| Formula | Space group | System | Theory | Work function [eV] | measured |
|---|---|---|---|---|---|
| ordered Zr₀.₅Ti₀.₅Si | Pmn2₁ | (010)-oriented surface, 13.4 Å thick | PBE | 2.60 | - |
| GeSi2C2Sn | Imm2 | (100) surface, 6.2 Å film | PBEsol | 4.73 | - |
| nickel monosilicide (NiSi) | - | thin (100)-oriented layer, ~8 Å thick, outermost Si replaced by Al | PBE | 4.23 | - |
| S3 Se1 Sn1 Ta1 | Pm | 2D sheet, 2-layer | PBE+D3(BJ) | 5.41 | - |
| AgCuAl2 | P4mm | (110) surface, 7.9 Å film | PBE+D3 | 4.32 | - |
| WC-type niobium mononitride | - | (11-20)-oriented surface, 7.3 Å thick | PBE | 3.61 | NbN (phase not stated): work function = 3.92 eV |
| rock-salt ScN | Fm-3m | (001) surface, 11.2 Å film | PBEsol | 3.59 | - |
| N1 Ti1 Zr1 | Cmmm | (100)-oriented surface, 10.4 Å thick | r²SCAN+SOC | 3.62 | - |
| Hf5 Sc1 | P-62m | (10-10)-oriented surface, 19.1 Å thick | PBEsol | 3.30 | - |
| CrB-type nickel monoboride | - | (001)-oriented surface, 7.4 Å thick | PBEsol | 5.28 | - |
| Co2 Ni1 Si6 | Immm | (100)-oriented surface, 5.6 Å thick | PBE | 4.89 | - |
| tungsten mononitride (WN) | P6₃/mmc | (10-10)-oriented surface, 7.3 Å thick | PBEsol | 4.76 | WN (phase not stated): work function = 5 eV |
| barium silicide (BaSi₂) | P6/mmm | (11-20)-oriented surface, 4.1 Å thick | PBE+D3(BJ) | 3.29 | - |
| monoclinic tungsten diphosphide | - | (100)-oriented surface, 11.1 Å thick | RPBE | 4.55 | - |
| Ta1 W2 | - | thin (001)-oriented layer, around 14 Å thick, {110} surface in the parent cubic setting, substitutional Re on the outermost W sites | PBEsol | 4.75 | - |
| Ag1 Al3 | C2/m | (010)-oriented surface, 8.9 Å thick | PW91 | 4.03 | - |